Relaxed structures from a DFT study of the gas-phase ligand exchange Ir(acac)(CO)2 + TiCl4 → IrCl(CO)2 + Ti(acac)Cl3; acac: acetylacetonate

They can include metastable forms and fragments. Learned potentials proposed many of the starting structures.

The products' complex (7 C, 4 Cl, 7 H, 1 Ir, 4 O and 1 Ti atoms, singlet), relaxed in ωB97X-D3(BJ):
24
pbc="F F F"
Ir -2.321 1.878 0.072
C 1.839 1.66 -0.475
H 1.131 2.416 -0.098
H 2.769 1.697 0.107
H 2.04 1.901 -1.529
C 1.161 0.325 -0.396
O 0.126 0.186 -1.111
C 1.663 -0.705 0.436
H 2.565 -0.524 1.018
C 1.081 -1.96 0.468
C 1.65 -3.095 1.263
H 2.572 -2.812 1.785
H 1.848 -3.942 0.587
H 0.896 -3.429 1.992
O 0.003 -2.251 -0.196
C -2.708 3.45 -0.824
O -2.946 4.414 -1.39
C -2.008 2.804 1.638
O -1.808 3.36 2.617
Ti -1.281 -1.265 -1.153
Cl -2.948 -2.664 -0.822
Cl -2.725 0.563 -1.876
Cl -1.843 -0.207 1.097
Cl -0.757 -1.802 -3.21

An intermediate (7 C, 4 Cl, 7 H, 1 Ir, 4 O and 1 Ti atoms, singlet), relaxed in ωB97X-D3(BJ):
24
pbc="F F F"
Ir -1.149 2.275 0.893
C 0.736 -3.356 -1.522
H 1.146 -3.303 -2.543
H 1.446 -3.875 -0.866
H -0.209 -3.916 -1.576
C 0.45 -1.959 -1.06
O -0.444 -1.336 -1.73
C 1.13 -1.4 0.031
H 1.906 -1.996 0.509
C 0.817 -0.164 0.603
C 1.527 0.297 1.839
H 0.924 0.046 2.727
H 1.657 1.388 1.808
H 2.501 -0.199 1.94
O -0.1 0.601 0.117
C -1.213 1.723 2.651
O -1.269 1.373 3.74
C -2.018 3.825 1.369
O -2.548 4.799 1.643
Ti -0.894 0.514 -1.929
Cl 1.25 0.939 -2.508
Cl -1.052 2.907 -1.397
Cl -2.849 0.227 -0.808
Cl -1.746 0.59 -3.931
